Calculated properties

PBEsol on HSE06 geometries gives interstitial O next to interstitial O in β-Ga2O3 in C2/m (charge +1, spin 1/2, about C1 symmetry, nucleus: Ga with 4 O at 1.79 to 2.03 Å, 2.41 Å from the atom with the most spin) (remark: this charge is never the stable one) a C_Q(⁶⁹Ga) of 67.5 MHz and a Voronoi spin population of the atom of -0.001 electrons.
r²SCAN on HSE06 geometries gives Cu on Ga's site in wurtzite GaN in P63mc (charge -1, spin 1/2, about Cs symmetry, nucleus: Ga with 4 N at 1.92 to 1.96 Å, 3.17 Å from the atom with the most spin, mean of 3 alike) a C_Q(⁶⁹Ga) of -10.0 MHz and a Voronoi spin population of the atom of 0.004 electrons.
r²SCAN on HSE06 geometries predicts that a N–F defect pair (N_O–F_O) in ZnGaInO4 in P2/m (Ga and Zn ordered in rows, charge +1, spin 1/2, on the O site with 2 Ga and 2 Zn at a mean 2.03 Å and the O site with 3 In and 1 Zn at a mean 2.12 Å, about Cs symmetry, nucleus: Ga with 4 O at 1.87 to 2.21 Å and 1 N at 1.92 Å, 1.92 Å from the atom with the most spin, mean of 2 alike) has a C_Q(⁶⁹Ga) of 21.6 MHz and a Voronoi spin population of the atom of -0.009 electrons.